{"formula": "SrGeF6", "sg": "R-3", "case": "neutral F interstitial, 32-atom cell, from the pure elements", "xc": "DFT-PBEsol", "formation energy [eV]": 0.6}